[r²SCAN+rVV10] YScTe3 in P63/mmc, No. 194: magnetization M = 0.00 μB per atom
[DFT-r2SCAN] PbSi6 in R-3, No. 148: magnetization M = 0.00 μB per atom
[DFT-r2SCAN] MgMn3Ni4 in P4/mmm, No. 123: formation energy from the elements = -0.25 eV per atom
[DFT-r2SCAN] HfTaMoFe6 in I41md, No. 109: magnetization M = 1.52 μB per atom
[DFT-r2SCAN] Ga2B3 in P-3m1: density = 4.66 g/cm³, energy above the convex hull of competing phases = 332 meV per atom, cohesion energy = 4.52 eV per atom, Fermi-level density of states = 0.16 per eV per atom
[DFT-r2SCAN] GeMo2N4 in Pnnm, No. 58: density = 7.27 g/cm³, energy above the convex hull of competing phases = 101 meV per atom, cohesion energy = 5.23 eV per atom, Fermi-level density of states = 0.04 per eV per atom
[DFT-r2SCAN] V3Mn3RuGa in R-3m, No. 166: magnetization M = 0.37 μB per atom
[r²SCAN+rVV10] MgC in P3: magnetization M = 0.00 μB per atom
[r²SCAN+rVV10] RhVS4 in C2/m, No. 12: calculated minimum direct energy gap = 0.94 eV
[DFT-r2SCAN] MnFe (001) in Imma, No. 74: specific surface energy = 2.54 J m-2
[r²SCAN+DMFT at 600 K with a fixed double counting, paramagnetic] Fe2Pd3Si in P4/mmm, No. 123, double counting: fixed, bands: r2scan, kelvin: 600: DMFT bandgap E_g in the PM phase = 0.0 eV, largest PM-state long-lived site magnetic moment along one axis calculated with DMFT = 2.75 μ_B, largest DMFT instantaneous local moment m_inst along the spin quantisation axis = 2.89 μ_B
[r²SCAN+rVV10] CoMnSe3 in Pmn21, No. 31: volume per atom = 18.1 Å^3/atom
[DFT-r2SCAN] Ti3CrSn8 in C2, No. 5: maximum on-site magnetic moment = 3.11 μ_B, magnetization = 0.00 T, abs(P(E_F)) = 0.00 %, energy by which FM order is favored over the best competing order = -34 meV per magnetic atom
[r²SCAN+rVV10] Sr2Mg3HgBi4 in C2/m, No. 12: formation energy from the elements = -0.64 eV per atom
[r²SCAN+U] Li7Mn9Rh7O32 in Cm: calculated minimum direct energy gap = 0.90 eV
[PBEsol, with HSE06's band energies] Ba4As2Te in I-42d, No. 122, carriers: electrons: share of electron resistivity from LA and TA phonon scattering (nearest 5%) = 0.00 %, conduction-band density-of-states mass from the HSE06 band structure = 0.56 m_0